Q: What does GGA-PBEsol give for the (041) surface of TaW2B (Cmcm)?
A: The surface energy γ is 4.03 J/m^2.

Q: What does r²SCAN+rVV10 give for the (100) facet of barium metaniobate (Pbam)?
A: The surface energy γ is 0.93 J/m^2.

Task: estimate the r²SCAN+rVV10 result for the (120) facet of Al₃Ge₁₀P₃ (Pmm2).
Answer: surface energy γ 1.32 J/m^2

Task: estimate the r²SCAN+rVV10 result for the (101̄4) facet of silicon chloride trifluoride (R3m).
Answer: surface energy γ 0.11 J/m^2

Task: estimate the r²SCAN+rVV10 result for the (011) facet of nitrosyl fluoride (Pnma).
Answer: surface energy γ 0.16 J/m^2

Q: What does r2SCAN meta-GGA give for the (210) facet of SrCa₃O₄ (Pm3̄m)?
A: The surface energy γ is 1.10 J/m^2.

Task: estimate the r2SCAN meta-GGA result for the (011̄2) facet of Ga₉Al₃O₁₇ (R3m) (remark: may be polar).
Answer: surface energy γ 1.19 J/m^2

Q: What does r²SCAN+rVV10 give for the (101) facet of AgZn₂InSe₄ (I4̄)?
A: The surface energy γ is 0.66 J/m^2.

Q: What does r²SCAN+rVV10 give for the (100) facet of carbon dioxide (Pa3̄)?
A: The surface energy γ is 0.14 J/m^2.

Q: What does GGA-PBEsol give for the (103) facet of Ta₄NbRe₃ (P4/mmm)?
A: The surface energy γ is 3.37 J/m^2.

Q: What does r2SCAN meta-GGA give for the (101) facet of PtSe (P4₂/mmc)?
A: The surface energy γ is 0.74 J/m^2.

Task: estimate the r2SCAN meta-GGA result for the (101̄1) facet of ZnMoN₂ (P6₃mc) (remark: may be polar).
Answer: surface energy γ 2.06 J/m^2

Task: estimate the r2SCAN meta-GGA result for the (311) facet of In₃O₄ (Fd3̄m).
Answer: surface energy γ 0.58 J/m^2

Task: estimate the r2SCAN meta-GGA result for the (010) facet of Te₂Se (C2) (remark: may be polar).
Answer: surface energy γ 0.15 J/m^2

Q: What does r2SCAN meta-GGA give for the (110) facet of RbBa₃O₂ (Cmcm)?
A: The surface energy γ is 0.10 J/m^2.

Task: estimate the r²SCAN+rVV10 result for the (110) facet of In₄O₆F (P4̄3m).
Answer: surface energy γ 0.35 J/m^2